Simulation summary

Within PBEsol, LiPd7 (Fm-3m) is found to have a volume of 14.2 Å³ per atom.